Computed values

According to r2SCAN+SOC, cubic TaRu₂Ag [Fm3̄m] (P = 20 GPa) has a DOS within ~0.2 eV of E_F of 1.181 states/eV per atom and an average Fermi velocity of 3.304 10⁵ m/s.
According to PET-OMat-S (machine-learned potential), CuPt-ordered Ga2PAs [R3m] has a volume of 22.3 Å3/atom.
At the r2SCAN+rVV10 level, orthorhombic TaMo₃S₈ [Imm2] (+0.5% strain applied along the [010] axis) shows a DOS within ~0.4 eV of E_F of 0.216 states/eV per atom.
At the PBE level, orthorhombic Sc₂Ru₂GeSi [Pmn2₁] (in the unit cell of Y₂Ru₂GeSi) shows a mean nearest-neighbour distance of 2.623 angstrom and an average Sc-site bond length (16 nearest neighbors) of 3.223 angstrom.
At the HSEsol level, hexagonal PrH₃O₃ shows a net magnetization of 0.29 Bohr magnetons per atom.
According to HSE06, MgCdZnO3 [P-3m1] (+2% biaxial strain in the (11-20) plane) has a theoretical smallest direct gap of 2.368 eV.
At the PET-OMat-S (machine-learned potential) level, orthorhombic CsGeClI₂ [Pmmm] shows an E_form of -1.09 eV per atom.
At the PBE level, monoclinic HfTi₃O₈ [C2/m] (+3% strain applied along the [010] axis) shows a theoretical smallest direct gap of 1.871 eV.
At the r²SCAN level, trigonal K₃V₃C₂O₁₂ [P31m] shows a maximum local spin moment of 0.780 Bohr magnetons.
At the PET-OMat-S (machine-learned potential) level, trigonal Ga₂AlAs₂Sb [P3m1] (+1% strain applied along the [112̄0] axis) (remark: without LO-TO splitting) shows a highest optical phonon frequency at Γ of 320 cm-1.
At the MACE-MPA-0 (machine-learned potential) level, SrRuO3 [I4/mcm] (+0.8% biaxial strain in the (001) plane) shows an E(ε) − E(0) of 0.844 meV/atom and an avg. in-plane stress (+ = tension) of 1.340 GPa.
At the PET-MAD-S 1.6 (machine-learned potential) level, orthorhombic MgAl₃B₈ [Pmmm] (under biaxial strain of +3.6% in the (001) plane, other dimensions fixed) (remark: without LO-TO splitting) shows a highest optical phonon frequency at Γ of 874 cm-1.
At the PET-OMat-S (machine-learned potential) level, RhCo3 [Cmmm] shows an E_form of 0.06 eV per atom.
Experiment gives unstrained TiO2 (anatase, I41/amd) a smallest direct gap of 3.5 eV. At the GFN1-xTB (tight binding) level, anatase titania (+2% strain applied along the [110] axis) shows a theoretical smallest direct gap of 1.724 eV.
According to PBE, orthorhombic PbGe₃ [Cmcm] (in the unit cell of SnGe₃) has a theoretical E_g of 0.00 eV.
According to PBE, Li2AuAgZn2 [P-6m2] has an a of 4.551 angstrom, a unit cell dimension c of 5.409 angstrom, a volumetric mass density of 7.694 g/cc and a mean nearest-neighbour distance of 2.635 angstrom.